First-principles data

formula & system & theory & remark & result \\
\hline
chlorinated α-Al$_{2}$O$_{3}$(0001) with 5.1 terminal Cl/nm² and 5.1 bridging OH/nm² & reaction O-H* + Hf(NEtMe)4 → O-Hf(NEtMe)3* + HNEtMe (first ligand exchange), 1.37 nm² surface cell & HSE06-D3(BJ)//r2SCAN+rVV10 & r2SCAN+rVV10 missed its lab check on barriers; other bonds change too; the path ends above the lowest product, and the step's own rise may be far lower & overall activation energy, largest rise from any state to a later one, with desorption included 2.55 eV \\
LaF3(0001) & ligand transfer F* + SiBr(CH3)3 → Br* + SiF(CH3)3, which hands Br to a top La atom (originally bonded to 9 F), 1.33 nm² cell & r2SCAN+rVV10 & this method missed its lab check on barriers; a more strongly bound state lies off this path; includes a rearrangement after desorption & overall energy barrier, desorption included (largest energy rise from any state to any later state) 0.70 eV \\
N diffusion into the Mo(100) surface & nitrogen at 1.3 atoms per nm², moving from its lowest energy minimum at depths up to 2.15 Å to its lowest at depths of 2.15 to 4.3 Å & RPBE on rescaled rev-vdW-DF2 geometries & the same calculation in rev-vdW-DF2 missed its lab check; run without spin, though it may be magnetic & overall barrier height excluding zero-point energy 1.40 eV \\
Ru(0001) at a terrace loading of 4.0 O/nm² & etch step *RuO3 + *O → RuO4(g) (the Ru is an adatom, and takes O from the terrace), 1.01 nm² surface cell & r2SCAN+rVV10 & not checked against measurements; a lower path may exist; other bonds change too; the saddle may be that of another motion & overall energy barrier, desorption included (largest energy rise from any state to any later state) 5.16 eV \\